Simulation summary

Formula  Space group  System  Method  Remark  Result
NiSi  #62  substitutional Ga on the Ni site (GaNi)  r2SCAN  not checked against measurements  formation energy relative to the most stable Ga site in the extreme Ni-rich limit, where a native defect has zero formation energy 3.89 eV; formation energy relative to the most stable Ga site in the extreme Si-rich limit, where a native defect has zero formation energy 0.00 eV; ΔEf relative to the most stable Ga site (midpoint chemical potentials) 1.78 eV
Al(N(CH₃)₂)3* decomposition to Al(N(CH₃)₂)2* and N(CH₃)₂* on the Al/Rh-terminated (110) surface of RhAl  -  -  harmonic transition-state theory on rev-vdW-DF2  this method missed its lab check on barriers  base-10 logarithm of the forward reaction rate constant in s⁻¹ at 200 °C 7.0; base-10 logarithm of the forward reaction rate constant in s⁻¹ at 300 °C 8.1; base-10 logarithm of the forward reaction rate constant in s⁻¹ at 400 °C 8.9; log10 of the reverse reaction rate per site in s⁻¹ at unit coverages and 300 °C 8.1; log10 of the reactive sticking probability at 300 °C 0.0
4H-SiC  -  substitutional F on the C site (FC), minimum-energy configuration at every charge state  DD-r2SCAN  not checked against measurements  ε(0/+) − Ev 3.01 eV; pressure coefficient of the (+1/0) charge transition level with respect to the valence band edge 11 meV/GPa; d[EC − ε(+1/0)]/dP -8 meV/GPa
Ta(NtBu)(NEt2)3 adsorbed on β-Si3N4(0001) with 6.0 OH and 6.0 NH per nm²  -  coverage 0.67 per nm², reacted: TaC16H40N4 (with H from the surface, unbound)  RPBE-D3//r2SCAN+rVV10  not checked against measurements; the surface is metastable, as it has a lower form; other products may be lower  reactive chemisorption energy, gas-phase reference (negative = exothermic) -1.38 eV
clean RuAl(110)  -  surface Al atom (bonded to 6 Ru and 2 Al, and to N and Si of the adsorbate; 0.2 Å above the adsorbate-free surface's top heavy atom) beside reacted SiH2(NMe2)2 (split into C4H12N2Si (on Al and Ru) and 2 × H (on Ru)), adsorbed at a surface density of 1.00 × 10¹⁴ per cm²  r2SCAN ΔSCF on r2SCAN+rVV10 geometries  its lab check passed, but had no case like this; its calibration, in a metal, may not carry over; other products may be lower  Fermi-referenced Al 2p3/2 XPS binding energy calibrated to a single measured peak 72.26 eV
GaN  -  substitutional Mg on the Ga site (MgGa), charge 0, spin 1/2, about C1 symmetry, nucleus: Ga with 4 N at 1.91 to 1.96 Å, 3.8 Å from the atom with the most spin, mean of 2 alike  HSE06  may not be the lowest state of this charge; the cell is far too small for this state  e²qQ/h for ⁶⁹Ga -11.4 MHz; nuclear quadrupole coupling asymmetry η 0.27; integrated spin magnetization in the atom's Voronoi volume -0.001 electrons; atomic s spin population ρs (PAW sphere) -0.001 electrons; integrated d spin density inside the atomic PAW sphere 0.002 electrons
amorphous SiCN:H dielectric whose H atomic fraction is 39% (represented by Si₃₆N₂₂C₂₈H₅₄)  -  reaction Si-N + H2S → Si-SH + H-N of one molecule with one Si-N bond, one typical scissile bond (1.73 Å), attack at Si bearing 2 N and 2 C, leaving-group N attached to 1 H and 2 Si at 121° and 123° to the scissile bond  transition-state theory on r2SCAN+rVV10  not checked against measurements; the glass is a bond-switching model; the attacked bond doesn't fully break; no tunnelling or back reaction  pre-exponential factor including the ZPE term at 900 °C (log10 of the value in s⁻¹) 12.3
amorphous In-Ga-Zn oxide (In:Ga:Zn = 5:1:6)  -  O atom (bonded to 3 In; 2.80 Å from the defect) at an O vacancy holding one H (charge -1; as H on metal; the missing O was bonded to 2 In and 2 Zn; nearest metals Zn at 1.8 Å, In at 2.0 Å, Zn at 2.3 Å, In at 2.7 Å and In at 3.7 Å)  LAK on r2SCAN geometries  such values missed their lab check; a learned potential made the glass; it may ionize in a larger cell; metals trap two of the electrons, and in HSE06 such forms are almost never as stable as charge +1  electric quadrupole coupling constant C_Q of the O-17 nucleus 4.11 MHz
SiH₃Cl adsorbed on Ir(111)-(2×2)-O with 0.25 ML O in fcc hollows  -  associative (non-dissociative) adsorption at 0.98 nm⁻²  RPBE  not checked against measurements; at best metastable, as a reacted form is lower in r2SCAN+rVV10  adsorption energy, defined as E(adsorbate/surface) − E(surface) − E(free adsorbate) -0.02 eV
amorphous gallium zinc oxide with an atomic Ga:Zn ratio of 2:1  -  O atom (bonded to 3 Ga; 3.27 Å from the defect) at an O vacancy holding two H (charge 0; as two H on metals; the missing O was bonded to 3 Ga; nearest metals Ga at 1.6 Å, Ga at 2.2 Å, Ga at 3.1 Å, Zn at 3.2 Å and Ga at 3.3 Å)  HSE06 on r2SCAN geometries  such values missed their lab check; a learned potential made the glass  electric quadrupole coupling constant C_Q of the O-17 nucleus 4.81 MHz
Nb at the Σ19 (116)[1-10] STGB in bcc Mo  -  Γ = 1/0.61 atoms/nm²  r2SCAN  this method missed its lab check  ΔE_seg for the most stable segregation site, bulk Mo substitutional reference (negative = attractive) -0.40 eV
a-In–Ga–Zn–O with cation ratio In:Ga:Zn = 10:1:1  -  O atom (bonded to 3 In and 1 Ga; 3.83 Å from the defect) at interstitial H (charge -1; as a hydroxyl; nearest metals In at 2.5 Å, In at 2.6 Å, In at 2.8 Å, In at 2.8 Å and Zn at 3.4 Å)  LAK on r2SCAN geometries  such values missed their lab check; a learned potential made the glass; it may ionize in a larger cell; metals trap two of the electrons, and in HSE06 such forms are almost never as stable as charge +1  electric quadrupole coupling constant C_Q of the O-17 nucleus 2.26 MHz
Mo₃P  #121  -  r2SCAN+rVV10//rev-vdW-DF2  not checked against measurements  formation energy per atom (from solid Mo and black phosphorus) -0.37 eV atom⁻¹
the reaction Ru(EtCp)(dmpd)* + O* → Ru(cyclo[C(CH2CH3)CCHCHCH])(dmpd)* + OH* on Ru(10-15)  -  dmpd: 2,4-dimethylpentadienyl  harmonic transition-state theory on r2SCAN+rVV10//rev-vdW-DF2  the same calculation in rev-vdW-DF2 missed its lab check on barriers; the barrier may be far too high, as the path may not begin at the reactant's lowest pose  log10 of the forward rate coefficient in s⁻¹ per surface site at 200 °C, for unit coverages of the reactants -1.7; log10 of the forward rate coefficient in s⁻¹ per surface site at 300 °C, for unit coverages of the reactants 0.8; log10 of the forward rate coefficient in s⁻¹ per surface site at 400 °C, for unit coverages of the reactants 2.6; log10 of the reverse reaction rate per site in s⁻¹ at unit coverages and 300 °C -10.8
coincidence interface of Cu(111) with N-terminated WC-type TaN(0001)  -  4:3 coincidence cell, rotation angle 30°, TaN strained by -0.6% and -0.6%  r2SCAN+rVV10  not checked against measurements; an idealized interface  Wcl inside Cu (interfacial Cu layer stays attached) 3.93 J/m²
YSi₂  #191  r2SCAN-relaxed structure  r2SCAN + spin-orbit coupling  the lattice has imaginary phonons at 295 K in one or more functionals  ballistic conductance per unit area across the (0001) plane 0.678 ×10¹⁵ S/m²; ballistic conductance per unit area across the (10-10) plane 1.03 ×10¹⁵ S/m²; ballistic conductance per unit area across the (11-20) plane 1.05 ×10¹⁵ S/m²; ballistic conductance per unit area across the (10-11) plane 0.907 ×10¹⁵ S/m²
monoclinic ZrO₂, space group P21/c  -  +1% biaxial strain relative to the polar phase's (011) plane, lowest-energy orientation for this phase  r2SCAN  not checked against measurements  shortest lattice parameter of the pseudocubic cell 5.037 angstrom; bpc (apc ≤ bpc ≤ cpc) 5.264 angstrom; longest pseudocubic lattice parameter 5.339 angstrom
amorphous InGaZnO4  -  In atom (bonded to 5 O at 2.09 to 2.22 Å), defect-free, quenched sample 4  r2SCAN with semicore states  such values missed their lab check, which had only other elements; a learned potential made the glass; the sign means little, as η is near 1  ¹¹⁵In quadrupolar coupling constant C_Q -131 MHz
Si–O bond-breaking reaction of the SiO₂ model cluster Si(OH)₂F-OSi(OH)₃ with AcOH in water  -  microsolvated by 3 extra waters, 1 mol/L etchant, associative route  ωB97M-V/SMD//B3LYP-D4  this method missed its lab check  ΔG of the product complex vs. separated reactants (25 °C) 41.7 kJ/mol
HfO2  -  recoiling O atom, monoclinic baddeleyite structure, axes a < b < c, β = 99°, bonded to 4 Hf, 192-atom cell at 0 K, kicked about 3° off [010], 48° from pointing at a bonded neighbour, on a line that passes 0.4 Å from the O atom 2.7 Å ahead, one trajectory after a recoil of 24.8 eV  r2SCAN  not checked against measurements  E_stored (relaxed defect configuration) 4.92 eV
gaseous Mn(MeCp)2  -  -  PBE0-D3(BJ)  a ground state's spin is unsure  molecular dipole moment 0.94 D; ε_HOMO -5.18 eV; calculated frontier orbital energy gap 4.11 eV; E_ZPE 589.9 kJ/mol; entropy at 298 K and standard pressure 447 J/(mol K); ω of the strongest IR band (harmonic) 3046 cm^-1
S substituting for Al at the Σ5 (210)[001] symmetric tilt grain boundary in L12 Al₃Sc  -  solute coverage 0.89 atoms/nm²  PBEsol + Landauer transport  the same calculation in r2SCAN missed its lab check on pure metals' clean boundaries; may not be converged  solute-induced increase in specific grain boundary resistance 0.2 fΩ m²; specific resistance 1.68 fΩ m²; average probability of electron reflection 49.3 %; area-normalised Landauer conductance, G/A 0.2933 ×10¹⁵ S/m²
the gas-phase reaction Te(iPr)2 + NH3 → Te(iPr)(NH2) + C3H8  -  -  r2SCAN-D4//PBE0-D3(BJ)  not checked against measurements; the barrier from the reactants' complex may be much higher  one-step enthalpic barrier at 298 K, measured from the isolated reactants 222.2 kJ/mol
alpha-quartz SiO₂  -  F-vacancy pair (FO–VSi), q = -3  r2SCAN  such values missed their lab check; an unsure alignment  ΔEB(O 1s) w.r.t. perfect bulk (initial-state approx., 1 atom, 0.8 Å from defect center) -2.47 eV; ΔEB(O 1s) w.r.t. perfect bulk (initial-state approx., 1 atom, 2.0 Å from defect center) -2.38 eV; ΔEB(O 1s) w.r.t. perfect bulk (initial-state approx., 1 atom, 2.5 Å from defect center) -3.65 eV; ΔEB(O 1s) w.r.t. perfect bulk (initial-state approx., 1 atom, 2.6 Å from defect center) -2.27 eV; ΔEB(O 1s) w.r.t. perfect bulk (initial-state approx., 1 atom, 2.9 Å from defect center) -2.17 eV; initial-state O 1s BE shift vs. pristine bulk (one atom at 3.0 Å from the defect center, lower-valued of 2 distinct environments there) -5.68 eV